Calculations on C-site N in zincblende GeC (on 1 of 16 sublattice sites) with DFT-PBE (remark: doubtful) yield a total magnetization of the cell of 0.267 Bohr magnetons and a maximum site-projected spin moment of 0.003 Bohr magnetons. With optB88-vdW, we obtain for neutral Li in an interstitial position in Ta2Br5Cl3 (Cm, No. 8) (30-atom host supercell) (remark: doubtful: the moment doesn't fit the electron count, so bands are partly filled on this k-mesh) a total magnetization of the cell of 0.838 Bohr magnetons and a maximum site-projected spin moment of 0.174 Bohr magnetons. With rev-vdW-DF2, we obtain for Mo-site Ta in MoO3-II (on 1 of 8 sublattice sites) a total magnetization of the cell of 1 Bohr magnetons and a maximum site-projected spin moment of 0.502 Bohr magnetons. With DFT-r2SCAN, we obtain for a neutral Ga vacancy in normal spinel CoGa2O4 (28-atom host supercell) (remark: doubtful) a total magnetization of the cell of 0.019 Bohr magnetons and a maximum site-projected spin moment of 2.919 Bohr magnetons. Calculations on Bi substituting for Mo (site 1 of 4) in Mo4SSeTe6 (Pm) (1 in 8) with r2SCAN+rVV10 (remark: doubtful) yield a total magnetization of the cell of 0.114 Bohr magnetons and a maximum site-projected spin moment of 0.083 Bohr magnetons. With DFT-PBE, we obtain for a neutral F vacancy in VF2 (P42/mnm) (24-atom cell) a total magnetization of the cell of 24.97 Bohr magnetons and a maximum site-projected spin moment of 2.806 Bohr magnetons. With DFT-PBE, we obtain for Al substituting for Ti in ZrTiO4 (Pmn21) (1 in 4) a total magnetization of the cell of 1 Bohr magnetons and a maximum site-projected spin moment of 0.180 Bohr magnetons. With DFT-PBEsol, we obtain for Te-site P in K3SbTe4 (I-43m, No. 217) (on 1 of 16 sublattice sites) a total magnetization of the cell of 1 Bohr magnetons and a maximum site-projected spin moment of 0.279 Bohr magnetons. Calculations on P substituting for C in Al2CS (R3m) (1 in 16) with DFT-PBE (remark: doubtful) yield a total magnetization of the cell of 0.196 Bohr magnetons and a maximum site-projected spin moment of 0.002 Bohr magnetons. With optB88-vdW, we obtain for a neutral S-on-Bi antisite defect (next to 3 S) in sulphotsumoite (Bi3Te2S) (36-atom host supercell) (remark: doubtful) a total magnetization of the cell of 0.001 Bohr magnetons and a maximum site-projected spin moment of 0.000 Bohr magnetons. Calculations on Ge-site Fe in argutite (GeO2) (on 1 of 8 sublattice sites) with optB88-vdW yield a total magnetization of the cell of 1.999 Bohr magnetons and a maximum site-projected spin moment of 1.571 Bohr magnetons. With DFT (LDA), we obtain for N-site C (next to 1 Ge and 2 Si) in GeSi5N8 (I-4, No. 82) (on 1 of 16 sublattice sites) a total magnetization of the cell of 1 Bohr magnetons and a maximum site-projected spin moment of 0.225 Bohr magnetons.